1. CdNiPtTi (I$\bar{4}$m2): LDA (remark: doubtful: it includes the strain energy of another functional's geometry) formation energy from the elements -0.45 eV/atom
2. PdIrHf$_{2}$Si$_{2}$ (P2$_{1}$/c), (2,2) superlattice: HISS density of states N(E) averaged over approximately E$_{F}$ ± 0.4 eV 0.294 states/eV per atom
3. ZrCa$_{2}$SiO$_{6}$ (P4/mmm), (1,1) superlattice: PBEsol average volume per atom 11.6 Å³/atom
4. SnPb$_{5}$S$_{6}$ (P4/mmm): r2SCAN average volume per atom 26.3 Å³/atom